First-principles data

* TiN(111) with a complete O monolayer at the would-be N positions and 1/3 ML of H bound to O, surface O atom (bonded to H, and to C of the adsorbate; donating an H bond to O; 2.0 Å above the adsorbate-free surface's top heavy atom) beside reacted butanal (turned into C4H9O2 (with OH from the slab, on Ti)), at a coverage of 1.08/nm²: RPBE ΔSCF on r2SCAN+rVV10 geometries (remark: its lab check passed, but had no case like this; an idealized termination; other products may be lower; the hole is probably overscreened in this small cell) binding energy Eb of the oxygen 1s level with respect to the Fermi energy after calibration to one experimental line 532.95 eV
* Si(100)-(2×1):H with H–Si–Si–H dimers, O atom (in CH3O2; bonded to H and C) of reacted HCOOH (turned into CH3O2 (with H from the slab, on Si)), at a coverage of 0.85/nm²: PBEsol ΔSCF on r2SCAN+rVV10 geometries (remark: other products may be lower) O 1s binding energy (referenced to the vacuum level of the adsorbate-free surface, calibrated to one measured line) 537.58 eV
* hydroxylated α-Al2O3(0001) termination with 15.3 μ-OH/nm², surface O atom (bonded to H and 2 Al, and to Hf of the adsorbate; donating 2 H bonds to O; 0.1 Å above the adsorbate-free surface's top heavy atom; one of 2 alike) beside the adsorbed product of the step O-H* + Hf(NEt2)4 → O-Hf(NEt2)3* + HNEt2, at a coverage of 0.73/nm²: HSE06 ΔSCF on r2SCAN+rVV10 geometries (remark: its lab check passed, but had no case like this; the product may have lower forms) O 1s binding energy (referenced to the vacuum level of the adsorbate-free surface, calibrated to one measured line) 535.64 eV, ΔBE(O 1s) vs. the substrate peak 1.48 eV
* clean (-111) face of ZrO2 in the monoclinic phase, surface O atom (bonded to 2 Zr, and to Si of the adsorbate; 0.2 Å above the adsorbate-free surface's top heavy atom) beside reacted SiMe3(NHSiMe3) (split into C3H9Si (on O) and C3H10NSi (on Zr)), at a coverage of 0.75/nm²: PBEsol ΔSCF on r2SCAN+rVV10 geometries (remark: its lab check passed, but had no case like this; other products may be lower) O 1s binding energy (referenced to the vacuum level of the adsorbate-free surface, calibrated to one measured line) 535.92 eV, ΔBE(O 1s) vs. the substrate peak 0.58 eV
* amorphous SiO2 with a surface OH density of 4.1 nm⁻², surface O atom (bonded to Si, and to O of the adsorbate; accepting an H bond from O; 2.0 Å below the adsorbate-free surface's top heavy atom) beside adsorbed atomic O, at a coverage of 0.69/nm²: HSE06 ΔSCF on r2SCAN+rVV10 geometries (remark: its lab check passed, but had no case like this; one small patch, and a learned potential made the glass; the surface is metastable, as it has a lower form; a bond of the surface opens; less sure, as electrons probably drifted into a level that the hole pulls down) O 1s binding energy (referenced to the vacuum level of the adsorbate-free surface, calibrated to one measured line) 539.58 eV, ΔBE(O 1s) vs. the substrate peak 1.41 eV
* hydroxylated monoclinic HfO2(-111), with 2.3 terminal OH and 2.3 bridging OH per nm², surface O atom (bonded to 2 Hf, and to Hf of the adsorbate; 0.7 Å below the adsorbate-free surface's top heavy atom) beside the adsorbed product of the step O-H* + O-Hf(C5H5)(NMe2)2* → (O)2Hf(C5H5)(NMe2)* + HNMe2 (earlier: HfCp(NMe2)3 binds at O-H and loses NMe2 as HNMe2), coverage 0.76 per nm²: PBEsol ΔSCF on r2SCAN+rVV10 geometries (remark: its lab check passed, but had no case like this; the product may have lower forms) O 1s binding energy (referenced to the vacuum level of the adsorbate-free surface, calibrated to one measured line) 534.95 eV, ΔBE(O 1s) vs. the substrate peak -0.40 eV
* fluorinated wurtzite ZnO(10-10), with 11.9 F per nm², O atom (in CHO2; bonded to C, and to 2 Zn of the surface) of reacted HCOOH (split into CHO2 (on Zn) and H (on O)), coverage 0.75 per nm²: r2SCAN ΔSCF on r2SCAN+rVV10 geometries (remark: its lab check passed, but had no case like this; the surface is metastable, as it has a lower form; other products may be lower) O 1s binding energy (referenced to the vacuum level of the adsorbate-free surface, calibrated to one measured line) 538.85 eV, ΔBE(O 1s) vs. the substrate peak 1.67 eV, initial-state component of the O 1s binding energy shift with respect to the substrate line 0.42 eV, final-state contribution to the O 1s core-level shift relative to the substrate peak 1.25 eV
* bare AlN(10-10), O atom (bonded to Mo) of intact adsorbed MoO2Cl2, coverage 1.08 per nm²: HSE06 ΔSCF on r2SCAN+rVV10 geometries (remark: its lab check passed, but had no case like this; partly dissociated, with a bond stretched by over 18%; at best metastable, as a reacted form is lower; less sure, as electrons probably drifted into a level that the hole pulls down) O 1s binding energy (referenced to the vacuum level of the adsorbate-free surface, calibrated to one measured line) 536.35 eV
* gaseous triisopropoxooxovanadium (VO(OiPr)3), O atom (bonded to C and V; one of 3 alike), molecule in vacuo: PBEsol ΔSCF on r2SCAN+rVV10 geometries (remark: its lab check passed, but lacked some of these elements) O 1s binding energy (referenced to the vacuum level, calibrated to one measured line) 536.93 eV, EB(O 1s) − EB(O 1s of O bonded to 2 H in gas-phase H2O) -2.97 eV
* amorphous HfO2 sandwiched between two Pt(111) electrodes, O atom (bonded to 2 Hf at 2.06 to 2.07 Å and 1 Pt at 2.21 Å; 2.3 Å into the amorphous HfO2 from the electrode's outer plane) in a stack: LAK ΔSCF on r2SCAN geometries (remark: atoms' shifts narrowly missed their lab check; one small model of the interface; the stack has a lower, rebuilt form; the oxide's binding energies are probably too high) binding energy of the oxygen 1s core level from the Fermi energy, calibrated using one experimental line 529.08 eV
* amorphous InGaZnO4 with a surface OH density of 6.9 nm⁻², O atom (in C6H15O3Si; bonded to C and Si; accepting an H bond from O; one of 2 alike) of the adsorbed product of the step O-H* + Si(OEt)4 → O-Si(OEt)3* + EtOH, at a coverage of 0.86/nm²: r2SCAN ΔSCF on r2SCAN+rVV10 geometries (remark: its lab check passed, but had no case like this; one small patch, and a learned potential made the glass; the surface is metastable, as it has a lower form; the product may have lower forms) O 1s binding energy (referenced to the vacuum level of the adsorbate-free surface, calibrated to one measured line) 537.13 eV, ΔBE(O 1s) vs. the substrate peak 2.58 eV, initial-state component of the O 1s binding energy shift with respect to the substrate line 0.85 eV, final-state contribution to the O 1s core-level shift relative to the substrate peak 1.73 eV
* uncovered (110) face of molybdenum, O atom (bonded to C, and to 3 Mo of the surface) of intact adsorbed EtCOOH, at a coverage of 0.89/nm²: RPBE ΔSCF on r2SCAN+rVV10 geometries (remark: its lab check passed, but had no case like this) binding energy Eb of the oxygen 1s level with respect to the Fermi energy after calibration to one experimental line 531.78 eV